Simulation summary

r²SCAN predicts that a dilute Ga solute in Nb3B4 [Immm] has a heat of solution of Ga on B's site of 1.92 eV, a heat of solution of Ga on B's site at saturation of 2.07 eV and a change of volume by one atom of Ga on B's site of 10.1 Å³.